Computed values

RPBE gives Sc segregant at the N-terminated Mo(110)/TiN(111) coincidence interface (one solute atom per 0.98 nm², matched at 14:13 surface cells, rotated by 0.8°, TiN strained by 0.2% and -2.7%) (remark: not checked against measurements; an idealized interface, with no sites tried inside the TiN) a ΔE_seg for the most stable segregation site, bulk Mo substitutional reference (negative = attractive) of -1.74 eV.
r²SCAN gives V at the Σ3 (112)[1-10] symmetric tilt grain boundary in bcc Mo (substituting for Mo 1.4 Å from the boundary plane, one solute atom per 0.73 nm²) (remark: this method missed its lab check) a segregation energy relative to a substitutional site in bulk Mo (negative = favorable segregation) of 0.15 eV.